compound, system, method, remark, result
dissociation of adsorbed Mo(cyclo[CCHCHCHCH])(CH2CHCH2)(CO)2 into Mo(CH2CHCH2)(CO)2* and cyclo[CCHCHCHCH]* on Mo(321), -, RPBE//rev-vdW-DF2, the saddle has no imaginary mode on a rigid slab, "intrinsic activation energy of the surface step, from the adsorbed reactant 0.29 eV"
the reaction Ir(CO)* → Ir* + CO* on Ir(111) precovered with 5.8 CO per nm², 1.03 nm² cell, optB88-vdW//rev-vdW-DF2, the same calculation in rev-vdW-DF2 missed its lab check on clean surfaces' barriers, "intrinsic activation energy of the surface step, from the adsorbed reactant 0.87 eV; difference in gas-referenced transition-state energy between the covered and clean surfaces (covered − clean) 0.54 eV"